First-principles data

Fe-Sn compound FeSn2 in Fmmm, orthorhombic | DFT-r2SCAN | energy of formation 0.13 eV/atom